Calculated properties

BaIr2BP (I4mm)
functional: r2SCAN
net magnetization: 0.00 μB/atom

Li1 N1 Sn1 (P63mc, no. 186)
functional: r2SCAN
electronic dielectric constant: 8.55